a bilayer of MoSSe (Se-Mo-S from the bottom) on MoSSe (S-Mo-Se from the bottom) midway between AbA BcB and AbA CaC stacking, at -4% biaxial strain, sites lettered from the bottom, anions in capitals by rev-vdW-DF2 (remark: not checked against measurements; sensitive to the choice of valence shells) => energy relative to AbA BcB stacking 12.30 meV per unit cell, interlayer spacing between the facing atomic planes 3.379 Å